{"compound": "a-GaZnO (Ga:Zn = 1:2)", "system": "O atom (bonded to 2 Ga and 2 Zn at 1.89 to 2.15 Å), undefected host, quenched structure no. 7", "method": "LAK on r2SCAN geometries", "remark": "such values missed their lab check; a learned potential made the glass", "¹⁷O QCC (C_Q) [MHz]": 4.19}
{"compound": "In-Ga-Zn oxide (amorphous, 1:4:1 metal atomic ratio)", "system": "O atom (bonded to 2 Ga and 1 Zn; to 1 In, 2 Ga and 1 Zn without the defect; 2.42 Å from the defect) at interstitial H (charge +1; as a hydroxyl; nearest metals Zn at 2.5 Å, Ga at 2.6 Å, In at 2.6 Å, Ga at 2.8 Å and Ga at 2.8 Å)", "method": "LAK on r2SCAN geometries", "remark": "such values missed their lab check; a learned potential made the glass; includes a lasting rearrangement of the glass", "¹⁷O QCC (C_Q) [MHz]": 3.02}
{"compound": "amorphous In-Zn oxide (In:Zn = 1:2)", "system": "O atom (bonded to 4 Zn; 3.81 Å from the defect) at an O vacancy with one H 2.9 Å away (charge -1; as H on metal; the missing O was bonded to 4 Zn; the metals nearest to the vacant site are Zn at 1.5 Å, Zn at 1.6 Å, Zn at 1.8 Å, Zn at 2.3 Å and Zn at 3.2 Å)", "method": "HSE06 on r2SCAN geometries", "remark": "such values missed their lab check; a learned potential made the glass; it may ionize in a larger cell; metals trap two of the electrons, and in HSE06 such forms are almost never as stable as charge +1", "¹⁷O QCC (C_Q) [MHz]": 2.39}
{"compound": "amorphous In-Ga-Zn oxide (In:Ga:Zn = 4:1:1)", "system": "O atom (bonded to 3 In; 3.08 Å from the defect) at an O vacancy with one H 3.7 Å away (charge -1; as H on metal; the missing O was bonded to 4 In; the metals nearest to the vacant site are Ga at 1.7 Å, In at 1.7 Å, In at 1.8 Å, In at 3.2 Å and Zn at 3.6 Å)", "method": "HSE06 on r2SCAN geometries", "remark": "such values missed their lab check; a learned potential made the glass; it may ionize in a larger cell; metals trap two of the electrons, and in HSE06 such forms are almost never as stable as charge +1", "¹⁷O QCC (C_Q) [MHz]": 4.42}
{"compound": "a-InZnO (In:Zn = 5:1)", "system": "O atom (bonded to 2 In and 1 Zn at 1.90 to 2.10 Å), undefected host, quenched structure no. 7", "method": "LAK on r2SCAN geometries", "remark": "such values missed their lab check; a learned potential made the glass", "¹⁷O QCC (C_Q) [MHz]": 5.40}
{"compound": "a-GaZnO (Ga:Zn = 5:1)", "system": "O atom (bonded to 3 Ga; 3.02 Å from the defect) at interstitial H (charge -1; as a hydroxyl; nearest metals Ga at 2.4 Å, Ga at 2.6 Å, Zn at 2.7 Å, Ga at 3.0 Å and Ga at 3.2 Å)", "method": "LAK on r2SCAN geometries", "remark": "such values missed their lab check; a learned potential made the glass; metals trap two of the electrons; includes a lasting rearrangement of the glass", "¹⁷O QCC (C_Q) [MHz]": 3.30}
{"compound": "amorphous In-Ga-Zn oxide (In:Ga:Zn = 5:1:3)", "system": "O atom (bonded to 2 In and 2 Zn; to 2 In and 1 Zn without the defect; 3.11 Å from the defect) at an O vacancy holding one H (charge +1; as H on metal; the missing O was bonded to 2 In and 2 Zn; nearest metals In at 1.9 Å, Zn at 2.0 Å, Zn at 2.4 Å, In at 2.6 Å and Ga at 3.5 Å)", "method": "HSE06 on r2SCAN geometries", "remark": "such values missed their lab check; a learned potential made the glass; the sign means little, as η is near 1", "¹⁷O QCC (C_Q) [MHz]": -2.83}
{"compound": "In-Ga-Zn oxide (amorphous, 2:1:2 metal atomic ratio)", "system": "O atom (bonded to 3 In and 1 Zn; 2.78 Å from the defect) at an O vacancy holding one H (charge +1; as H on metal; the missing O was bonded to 2 Ga and 1 Zn; nearest metals Ga at 1.7 Å, Zn at 2.1 Å, Ga at 2.8 Å, Zn at 2.9 Å and In at 3.4 Å)", "method": "HSE06 on r2SCAN geometries", "remark": "such values missed their lab check; a learned potential made the glass; includes a lasting rearrangement of the glass; the sign means little, as η is near 1", "¹⁷O QCC (C_Q) [MHz]": 2.05}
{"compound": "amorphous In-Ga oxide (In:Ga = 1:5)", "system": "O atom (bonded to 3 Ga at 1.82 to 2.05 Å), defect-free, quenched sample 3", "method": "LAK on r2SCAN geometries", "remark": "such values missed their lab check; a learned potential made the glass", "¹⁷O QCC (C_Q) [MHz]": 4.61}
{"compound": "a-InGaO (In:Ga = 3:1)", "system": "O atom (bonded to 3 In and 1 Ga at 2.07 to 2.21 Å), undefected host, quenched structure no. 7", "method": "r2SCAN with semicore states", "remark": "such values missed their lab check; a learned potential made the glass", "¹⁷O QCC (C_Q) [MHz]": 2.22}
{"compound": "a-GaZnO (Ga:Zn = 2:1)", "system": "O atom (bonded to 1 Ga and 3 Zn at 1.85 to 2.13 Å), undefected host, quenched structure no. 6", "method": "r2SCAN with semicore states", "remark": "such values missed their lab check; a learned potential made the glass", "¹⁷O QCC (C_Q) [MHz]": 2.86}
{"compound": "amorphous Ga2O3", "system": "O atom (bonded to 3 Ga at 1.84 to 1.98 Å) (the higher in coupling of 2 such), undefected host, quenched structure no. 5", "method": "LAK on r2SCAN geometries", "remark": "such values missed their lab check; a learned potential made the glass", "¹⁷O QCC (C_Q) [MHz]": 6.47}
{"compound": "In-Ga-Zn oxide (amorphous, 2:3:1 metal atomic ratio)", "system": "O atom (bonded to 1 In and 2 Ga; 3.09 Å from the defect) at interstitial H (charge +1; as a hydroxyl; nearest metals Ga at 2.5 Å, In at 2.6 Å, Ga at 2.7 Å, In at 2.9 Å and Ga at 2.9 Å)", "method": "HSE06 on r2SCAN geometries", "remark": "such values missed their lab check; a learned potential made the glass", "¹⁷O QCC (C_Q) [MHz]": 5.83}
{"compound": "In-Ga-Zn oxide (amorphous, 3:1:1 metal atomic ratio)", "system": "O atom (bonded to 2 In, 1 Ga and 1 Zn; 3.54 Å from the defect) at an O vacancy (charge +2; the missing O was bonded to 2 In and 2 Zn; nearest metals Zn at 2.1 Å, In at 2.2 Å, In at 2.4 Å, Zn at 3.1 Å and In at 3.8 Å)", "method": "HSE06 on r2SCAN geometries", "remark": "such values missed their lab check; a learned potential made the glass", "¹⁷O QCC (C_Q) [MHz]": 1.25}
{"compound": "In-Ga-Zn oxide (amorphous, 3:2:1 metal atomic ratio)", "system": "O atom (bonded to 1 In, 1 Ga and 2 Zn; 2.70 Å from the defect) at an O vacancy (charge +2; the missing O was bonded to 1 In, 2 Ga and 1 Zn; nearest metals In at 2.3 Å, Ga at 2.3 Å, Ga at 2.4 Å, Zn at 2.9 Å and Ga at 3.0 Å)", "method": "LAK on r2SCAN geometries", "remark": "such values missed their lab check; a learned potential made the glass", "¹⁷O QCC (C_Q) [MHz]": 2.50}
{"compound": "a-InGaO (In:Ga = 1:2)", "system": "O atom (bonded to 1 In and 2 Ga at 1.85 to 2.21 Å), undefected host, quenched structure no. 8", "method": "LAK on r2SCAN geometries", "remark": "such values missed their lab check; a learned potential made the glass", "¹⁷O QCC (C_Q) [MHz]": 4.59}
{"compound": "a-InZnO (In:Zn = 1:1)", "system": "O atom (bonded to 2 In and 2 Zn; 2.77 Å from the defect) at an O vacancy with one H 2.0 Å away (charge -1; as H on metal; the missing O was bonded to 1 In and 3 Zn; the metals nearest to the vacant site are In at 1.6 Å, Zn at 1.9 Å, Zn at 2.1 Å, Zn at 2.6 Å and Zn at 3.3 Å)", "method": "DFT (r2SCAN)", "remark": "such values missed their lab check; a learned potential made the glass; it may ionize in a larger cell; metals trap two of the electrons, and in HSE06 such forms are almost never as stable as charge +1; the sign means little, as η is near 1", "¹⁷O QCC (C_Q) [MHz]": 1.37, "EFG asymmetry parameter η": 0.90}
{"compound": "amorphous In-Ga-Zn oxide (In:Ga:Zn = 10:1:1)", "system": "O atom (bonded to 4 In at 2.09 to 2.21 Å), defect-free, quenched sample 6", "method": "r2SCAN with semicore states", "remark": "such values missed their lab check; a learned potential made the glass", "¹⁷O QCC (C_Q) [MHz]": 2.07}
{"compound": "reduced-density amorphous InGaZnO4 (ρ = 5.53 g cm⁻³)", "system": "O atom (bonded to 3 In and 1 Zn; 3.16 Å from the defect) at an O vacancy holding two H (charge 0; as two H on metals; the missing O was bonded to 3 In and 1 Ga; nearest metals Ga at 1.9 Å, In at 2.3 Å, In at 2.4 Å, In at 2.8 Å and Zn at 3.3 Å)", "method": "HSE06 on r2SCAN geometries", "remark": "such values missed their lab check; a learned potential made the glass; includes a lasting rearrangement of the glass", "¹⁷O QCC (C_Q) [MHz]": -1.85}
{"compound": "amorphous In-Ga oxide (In:Ga = 2:1)", "system": "O atom (bonded to 3 In and 1 Ga; 3.99 Å from the defect) at an O vacancy (charge +2; the missing O was bonded to 2 In and 2 Ga; nearest metals Ga at 2.3 Å, Ga at 2.3 Å, In at 2.4 Å, In at 2.4 Å and In at 3.6 Å)", "method": "DFT (r2SCAN)", "remark": "such values missed their lab check; a learned potential made the glass", "¹⁷O QCC (C_Q) [MHz]": -2.65, "EFG asymmetry parameter η": 0.19}
{"compound": "a-InZnO (In:Zn = 1:5)", "system": "O atom (bonded to 1 In and 3 Zn at 2.02 to 2.30 Å), undefected host, quenched structure no. 3", "method": "r2SCAN with semicore states", "remark": "such values missed their lab check; a learned potential made the glass; the sign means little, as η is near 1", "¹⁷O QCC (C_Q) [MHz]": -2.42}
{"compound": "a-InZnO (In:Zn = 2:1)", "system": "O atom (bonded to 1 In and 2 Zn at 1.91 to 2.14 Å), undefected host, quenched structure no. 3", "method": "LAK on r2SCAN geometries", "remark": "such values missed their lab check; a learned potential made the glass", "¹⁷O QCC (C_Q) [MHz]": 2.22}
{"compound": "In-Ga-Zn oxide (amorphous, 2:1:3 metal atomic ratio)", "system": "O atom (bonded to 3 In and 1 Zn; 2.49 Å from the defect) at interstitial H (charge +1; as a hydroxyl; nearest metals Zn at 2.4 Å, In at 2.5 Å, Zn at 2.7 Å, In at 2.7 Å and Ga at 3.0 Å)", "method": "LAK on r2SCAN geometries", "remark": "such values missed their lab check; a learned potential made the glass; includes a lasting rearrangement of the glass", "¹⁷O QCC (C_Q) [MHz]": 2.63}
{"compound": "In-Ga-Zn oxide (amorphous, 5:1:6 metal atomic ratio)", "system": "O atom (bonded to 1 In and 3 Zn; 3.01 Å from the defect) at an O vacancy holding one H (charge -1; as H on metal; the missing O was bonded to 2 In and 1 Ga; nearest metals Ga at 1.6 Å, In at 1.7 Å, In at 2.4 Å, Zn at 3.3 Å and Zn at 3.7 Å)", "method": "HSE06 on r2SCAN geometries", "remark": "such values missed their lab check; a learned potential made the glass; it may ionize in a larger cell; metals trap two of the electrons, and in HSE06 such forms are almost never as stable as charge +1", "¹⁷O QCC (C_Q) [MHz]": 2.91}
{"compound": "amorphous Ga-Zn oxide (Ga:Zn = 1:1)", "system": "O atom (bonded to 1 Ga and 3 Zn; 2.51 Å from the defect) at an O vacancy with one H 2.2 Å away (charge -1; as H on metal; the missing O was bonded to 2 Ga and 2 Zn; the metals nearest to the vacant site are Ga at 1.4 Å, Ga at 1.6 Å, Zn at 2.1 Å, Zn at 2.6 Å and Zn at 2.7 Å)", "method": "HSE06 on r2SCAN geometries", "remark": "such values missed their lab check; a learned potential made the glass; metals trap two of the electrons", "¹⁷O QCC (C_Q) [MHz]": 2.95}
{"compound": "amorphous In-Zn oxide (In:Zn = 1:3)", "system": "O atom (bonded to 2 In and 2 Zn; 3.53 Å from the defect) at interstitial H (charge +1; as a hydroxyl; nearest metals Zn at 2.3 Å, Zn at 2.4 Å, Zn at 2.5 Å, Zn at 2.8 Å and In at 3.3 Å)", "method": "HSE06 on r2SCAN geometries", "remark": "such values missed their lab check; a learned potential made the glass; includes a lasting rearrangement of the glass", "¹⁷O QCC (C_Q) [MHz]": 3.00}